r²SCAN with HSE06 band edges run on TaRhSr2O6 (space group I4/m), Sr-site Nd, in the growth that favours it most (remark: further charges may be stable) finished: formation energy E_f of the defect with charge +1 for a Fermi level at the top of the valence band = -0.96 eV